amorphous InGaZnO4, Zn atom (bonded to 4 O; 2.67 Å from the defect) at an O vacancy holding two H (charge +2; as one H on metal and a hydroxyl; the missing O was bonded to 3 In and 1 Zn; nearest metals In at 2.0 Å, In at 2.3 Å, In at 2.4 Å, Zn at 2.4 Å and Zn at 3.0 Å) | r²SCAN (remark: such values missed their lab check; a learned potential made the glass; the sign means little, as η is near 1) | nuclear quadrupole coupling constant C_Q of ⁶⁷Zn: 14.8 MHz | asymmetry parameter of the nuclear quadrupole interaction: 0.97
amorphous In-Ga-Zn oxide (In:Ga:Zn = 1:3:2), Zn atom (bonded to 4 O at 1.89 to 2.07 Å), defect-free, quenched sample 1 | HSE06 on r2SCAN geometries (remark: such values missed their lab check; a learned potential made the glass) | nuclear quadrupole coupling constant C_Q of ⁶⁷Zn: 22.5 MHz